Computed values

Crystal, Space group, Method, Result
LiMgTiOsO6, #146, DFT-r2SCAN, formation energy with respect to competing phases 52 meV/atom
BaMnON, #129, DFT-r2SCAN, formation energy with respect to competing phases -6 meV/atom
LiMn2O2(AsO4), #2, r2SCAN+U, formation energy with respect to competing phases 41 meV/atom
Y3Cu5Be2Si5, #44, DFT-PBE, formation energy with respect to competing phases 36 meV/atom; cohesive energy 4.55 eV/atom; electronic density of states at the Fermi level N(EF) 0.24 per eV per atom
Sc2MnFeSi2, #26, DFT-r2SCAN, formation energy with respect to competing phases 0 meV/atom; electronic density of states at the Fermi level N(EF) 0.53 per eV per atom
LiMg4GaO6, #151, DFT-HSE06, formation energy with respect to competing phases 26 meV/atom
Li13Cr5O18, #43, r2SCAN+U+rVV10, formation energy with respect to competing phases 49 meV/atom
LiIrGe, #43, DFT-r2SCAN, formation energy with respect to competing phases 117 meV/atom; electronic density of states at the Fermi level N(EF) 0.08 per eV per atom
K2NiMnCl6, P4/mbm, r2SCAN+U+rVV10, formation energy with respect to competing phases 21 meV/atom
Gd3S5, #1, DFT-PBE, formation energy with respect to competing phases 40 meV/atom
ThTe2Se, #11, HSEsol, formation energy with respect to competing phases 24 meV/atom
CaNiTi2O6, #146, r2SCAN+U, formation energy with respect to competing phases 29 meV/atom